Computed values

ordered Al0.5In1.5Se5 (P1, #1) by Hartree-Fock (remark: doubtful: it includes the strain energy of another functional's geometry) → ΔE_mix vs. Cc In2Se5 and Cc Al2Se5 6.441 meV atom⁻¹
LaIr2Al2 (P4/nmm) by HSE (remark: doubtful: it includes the strain energy of another functional's geometry) → heat of formation -1.0 eV per atom
SnWMoS6 (Cm, #8), free-standing 2D crystal, 2 layers by r²SCAN+D3(BJ) → directionally averaged hole effective mass (harmonic mean) 0.716 m₀
SrCa2Zn2Ga2(11-20) slab (R-3m, #166), 9.0 Å film by GGA-PBEsol → calculated E_gap 0.0 eV
BaNi2V2O8 (R-3), F substituting for O (site 2 of 2), 1 in 32 by r²SCAN → total spin moment ms of the cell 1 μB, largest on-site spin moment 1.641 μB
Sc3RhCo2 (P4/mmm), (101) surface, 8.9 Å film by r²SCAN (remark: doubtful) → density of states within about 0.2 eV of the Fermi energy 0.422 states/eV per atom, spin polarisation near the Fermi level 24.42 %
K2OsBr6 (C2/m, #12) by TM → density of states within about 0.2 eV of the Fermi energy 0.585 states/eV per atom, spin polarisation near the Fermi level -99.99 %, largest on-site spin moment 1.467 μB
Y2Co2Ga (C2/m, #12) by BEEF-vdW → density of states within about 0.4 eV of the Fermi energy 0.984 states/eV per atom, spin polarisation near the Fermi level -15.39 %, largest on-site spin moment 0.502 μB
CoPt2Ni3 (P3m1), (11-20) surface, 3.9 Å film by EAM (force field) → surface energy σ 2.5 J m-2
Ta3Mo3C4N2 (P2, #3) by GGA-PBEsol → heat of formation -0.6 eV per atom
Hf8Si(1 0 0) slab (I4/mmm, #139), 9.3 Å film by HSE (remark: doubtful: it includes the strain energy of another functional's geometry) → surface energy σ 2.0 J m-2
SrY2Te4 (P2/m, #10), point defect V_Y^0 (site 1 of 2), 28-atom cell, from the pure elements by HSE (remark: doubtful: it includes the strain energy of another functional's geometry) → E_form 6.8 eV
BeP2(0 0 1) slab (P21/c, #14), 10.3 Å film by GGA-PBEsol → calculated smallest valence-to-conduction band gap at the same k-point 0.471 eV
La2GaSb4 (P-4m2) by optB88-vdW → density of states within about 0.4 eV of the Fermi energy 0.330 states/eV per atom
CaAlSiH(11-20) slab (P3m1, #156), 8.2 Å film by r²SCAN+rVV10 → electron affinity (EA) 3.6 eV
CoAlGe (P4/nmm), (100) surface, 9.7 Å film by LDA (remark: doubtful: the differences between the cells may be largely numerical noise or rounding) → E_vac − EF 4.8 eV
BaSr4InAl5 (P-6m2, #187), point defect Mg_Al (3-fold site), 1 in 20 by HISS → density of states within about 0.4 eV of the Fermi energy 0.477 states/eV per atom
Ba4Sr2N3H3 (C2/m, #12) by r²SCAN (remark: doubtful) → me* 0.51 m₀
Na2CrO4(1 0 0) slab (I-42m, #121), 5.5 Å film by optPBE-vdW (remark: doubtful: it includes the strain energy of another functional's geometry) → surface energy σ 0.4 J m-2
HfIrCoIn(1 1 0) slab (F-43m, #216), 6.7 Å film by LDA → net magnetic moment μ 0.0 μ_B/atom
RbScCr2O8 (C2/m, #12) by r²SCAN → unit cell dimension a 9.051 Å, lattice parameter b 5.607 Å, cell length c 8.099 Å
NbPdSi(10-10) slab (P-62m, #189), 9.2 Å film by HSE12s → density of states within about 0.2 eV of the Fermi energy 0.392 states/eV per atom
CrRh3 (Pm-3m, #221) by LDA (VWN) → net magnetic moment μ 0.3 μ_B/atom
Au4Al3 (I4/mmm, #139), point defect H_i^0, 35-atom cell by HSE → density of states within about 0.4 eV of the Fermi energy 0.161 states/eV per atom